4H-SiC (space group P6_3mc), As–C defect pair (As_{Si}–C_{i}), 4H polytype, charge state 0, point group Cs by HSE06 at r²SCAN's lattice -> carbon–carbon bond distance in the defect centre 1.399 angstrom
C (space group Fd-3m), Al on C's site next to interstitial C, charge -2, Cs symmetry by PBEsol at r²SCAN's lattice (remark: the defect has a further local mode, which wasn't calculated) -> smallest bond length r(C–C) in the defect center 1.327 angstrom
ordered Hf0.5Zr0.5O2 (space group Pc), C–C defect pair (CO–CO), orthorhombic (polar), (001) planes occupied alternately by Hf and Zr, defect charge +4, O site with CN = 4, C1 local symmetry by r2SCAN (remark: the structure may be metastable in r2SCAN) -> carbon–carbon bond distance in the defect centre 1.343 angstrom, total spin moment m_spin 0 μ_B